anatase-type TiO2 containing 2 interstitial Li and 2 Ti-site Sc for every 8 formula units, energetically most favorable arrangement found, stress-free cell (P-1); r2SCAN+rVV10 (remark: not checked against measurements); avg. bond distance for Sc: 2.078 angstrom; ECN of Sc: 5.9; avg. bond distance for Ti: 1.946 angstrom; ECN of Ti: 5.6; avg. bond distance for Li: 1.951 angstrom; ECN of Li: 4.5